Q: What does HSE06 give for BeCO3 [Cc]?
A: The net moment is 0.0 μB per atom.

Task: estimate the r2SCAN result for C₆CoCs₂LiN₆ [Fm3̄m].
Answer: net moment 0.0 μB per atom